Crystal; Symmetry; System; Functional; Crystal volume V at T = 600 K from ab initio MD [Å³/atom]
tetragonal Ag2GaBS4; I-4; temperature: 600, phases: crystal; r2SCAN+rVV10; 18.82